{"formula": "ZrPdSn(10-10) slab", "sg": "P6_3/mmc", "case": "12.1 Å thin film", "xc": "SevenNet-0 (machine-learned potential)", "γ_surf [J m⁻²]": 1.30}